DFT results

- ferroelectric Pca2_1 Hf₀.₅Zr₀.₅O₂(111) film sandwiched between Ru(0001) electrodes under short-circuit conditions, 6 cation planes thick, ordered alloy, hcp Ru strained to fit the film, abrupt single-domain model, polarization counted from cubic fluorite, with Hf in place of all the outermost cations at its top interface, polarized toward the top interface, at the interface that the polarization points away from: r2SCAN+rVV10 (remark: not checked against measurements) areal density of contacts from the film's Hf to the electrode's Ru 15.5 per nm², shortest length of contacts from the film's Hf to the electrode's Ru 3.00 Å, mean length of contacts from the film's Hf to the electrode's Ru 3.43 Å
- ferroelectric Pca2_1 HfO₂(111) film sandwiched between Ru(0001) electrodes under short-circuit conditions, 6 cation planes thick, hcp Ru strained to fit the film, abrupt single-domain model, polarization counted from cubic fluorite, with 1/2 H added for each outermost cation at its top interface, polarized toward the top interface, at the interface that the polarization points toward: r2SCAN+rVV10 (remark: not checked against measurements) areal density of contacts from the film's Hf to the electrode's Ru 31.2 per nm², shortest length of contacts from the film's Hf to the electrode's Ru 3.02 Å, mean length of contacts from the film's Hf to the electrode's Ru 3.44 Å